Computed values

## breaking of the Ge-Si bond in a cluster model of SiGe, GeH(OH)2-SiH3, on reaction with NH2O⁻ in the aqueous phase, associative pathway, 3 additional explicit waters, etchant concentration 1 mol/L
LC-ωPBE-D3(BJ)/SMD//B3LYP-D4 results
remark: this method missed its lab check
G_rel of the product complex (25 °C, reference: infinitely separated reactants): -12.2 kJ/mol

## aqueous cleavage of the Si-O bond of Si(OH)3-OAs(OH)2 (a cluster model of arsenic-doped oxide) by two HF, microsolvated by 3 additional H2O, c(preassociated etchant) = 1 mol/L, associative path
PBE0-D3(BJ)/SMD//B3LYP-D4 results
remark: this method missed its lab check
G_rel of the product complex (25 °C, reference: infinitely separated reactants): -4.8 kJ/mol

## reaction of Si(OH)2F–OSi(OH)3 (model compound for SiO2) with H3PO4 and the H3O⁺ ion that cleaves the Si–O linkage in water, microsolvated by 3 additional H2O, c(preassociated etchant) = 1 mol/L, associative path
ωB97M-V/C-PCM//B3LYP-D4 results
remark: this method missed its lab check
G_rel of the product complex (25 °C, reference: infinitely separated reactants): 42.1 kJ/mol

## the aqueous cleavage of the Si-O bond of Si(CH(CH3)2)(OH)2-OSiH3 (a cluster model of a low-k film or a silane's monolayer) by water (helped by H3PO4), 3 further explicit waters, etchant at 1 mol/L, associative path
r²SCAN-D4/SMD//B3LYP-D4 results
remark: this method missed its lab check
G_rel of the product complex (25 °C, reference: infinitely separated reactants): 28.0 kJ/mol

## OH⁻ attack on SiH(GeH3)(OH)–H (molecular model of SiGe) in water with rupture of the Si–H bond, associative pathway, 3 additional explicit waters, etchant concentration 1 mol/L
PBE0-D3(BJ)/SMD//B3LYP-D4 results
remark: this method missed its lab check
G_rel of the product complex (25 °C, reference: infinitely separated reactants): -79.8 kJ/mol

## reaction of TaO(OH)2–OTaO(OH)2 (model compound for Ta2O5) with HF and the H3O⁺ ion that cleaves the Ta–O linkage in water, explicit solvation by 3 extra waters, 1 molar etchant in preassociated form, bond from metal to entering group formed first
r²SCAN-D4/SMD//B3LYP-D4 results
remark: this method missed its lab check; includes the metal's uptake of water; the metal may hold too few waters; forms with a further bridge, which can be much lower, were left out
G_rel of the product complex (25 °C, reference: infinitely separated reactants): -118.7 kJ/mol

## H3PO4-facilitated water attack on cluster-modeled SiGe (Si(OH)3-GeH3) with Si-Ge bond rupture in an aqueous medium, associative pathway, 3 additional explicit waters, etchant concentration 1 mol/L
LC-ωPBE-D3(BJ)/SMD//B3LYP-D4 results
remark: this method missed its lab check
G_rel of the product complex (25 °C, reference: infinitely separated reactants): -65.6 kJ/mol

## breaking of the Nb-O bond in a cluster model of Nb2O5, NbO(OH)2-ONbO(OH)2, on reaction with OH⁻ in the aqueous phase, 1 M etchant, +3 explicit H2O, hydrolytic cleavage
ωB97M-V/SMD//B3LYP-D4 results
remark: this method missed its lab check; includes the metal's uptake of water; the metal may hold too few waters; forms with a further bridge, which can be much lower, were left out
G_rel of the product complex (25 °C, reference: infinitely separated reactants): -57.7 kJ/mol

## NH3-facilitated water attack on cluster-modeled WO3 (WO2(OH)-OWO2OH) with W-O bond rupture in an aqueous medium, 1 M etchant, +3 explicit H2O, hydrolytic cleavage
LC-ωPBE-D3(BJ)/SMD//B3LYP-D4 results
remark: this method missed its lab check; includes the metal's uptake of water; the metal may hold too few waters; forms with a further bridge, which can be much lower, were left out
G_rel of the product complex (25 °C, reference: infinitely separated reactants): -58.8 kJ/mol

## acid hydrolysis of the Si–N bond in the silicon nitride cluster model SiF3-NHSiH3 by H3O⁺ in aqueous solution, associative pathway, 3 additional explicit waters, etchant concentration 1 mol/L
ωB97M-V/C-PCM//B3LYP-D4 results
remark: this method missed its lab check
G_rel of the product complex (25 °C, reference: infinitely separated reactants): -26.6 kJ/mol

## H2O2-mediated cleavage of the Hf–N bond in aqueous solution (O–O bond preserved, oxidised hafnium nitride surface modelled as a HfF3-NHHf(OH)3 cluster), with 3 extra explicit water molecules and 1 M etchant, route where the new group first attaches to the metal
ωB97M-V/SMD//B3LYP-D4 results
remark: this method missed its lab check; includes the metal's uptake of water; the metal may hold too few waters; forms with a further bridge, which can be much lower, were left out
G_rel of the product complex (25 °C, reference: infinitely separated reactants): -255.9 kJ/mol

## H3PO4-assisted hydrolysis of the Si–N bond of SiF2-NH in the SiF2NH(SiH2NH) ring (a silicon nitride cluster model) in aqueous solution, associative pathway, 3 additional explicit waters, etchant concentration 1 mol/L
PBE0-D3(BJ)/SMD//B3LYP-D4 results
remark: this method missed its lab check
G_rel of the product complex (25 °C, reference: infinitely separated reactants): -108.7 kJ/mol

## Zn-S bond oxidation in an aqueous medium with Br2 as the oxidizing agent (ZnS represented by a Zn(OH)(H2O)2-SH cluster), stepwise oxidative pathway, 1 M etchant, 3 added explicit waters
r²SCAN-D4/SMD//B3LYP-D4 results
remark: this method missed its lab check; includes the metal's uptake of water; the metal may hold too few waters
G_rel of the product complex (25 °C, reference: infinitely separated reactants): -122.6 kJ/mol

## Si–O bond-breaking step in the wet etching of SiO2 (modeled by the Si(OSiH3)(OH)2-OSiH3 cluster) by aqueous HF with H3PO4, microsolvated by 3 additional H2O, c(preassociated etchant) = 1 mol/L, associative path
ωB97M-V/C-PCM//B3LYP-D4 results
remark: this method missed its lab check
G_rel of the product complex (25 °C, reference: infinitely separated reactants): 16.7 kJ/mol

## aqueous cleavage of the Si-C bond of SiF3-CH2NH2 (a cluster model of a low-k film, as made or after a plasma) by water, in neat water with 3 additional explicit waters, associative route
r²SCAN-D4/SMD//B3LYP-D4 results
remark: this method missed its lab check
G_rel of the product complex (25 °C, reference: infinitely separated reactants): -168.2 kJ/mol

## aqueous oxidation of the Si-P bond of SiH2(OH)-PH2 (a cluster model of phosphorus-doped silicon) by H2SO5, 3 extra explicit H2O, preassociated etchant at 1 mol/L, multistep oxidation
PBE0-D3(BJ)/SMD//B3LYP-D4 results
remark: this method missed its lab check
G_rel of the product complex (25 °C, reference: infinitely separated reactants): -407.3 kJ/mol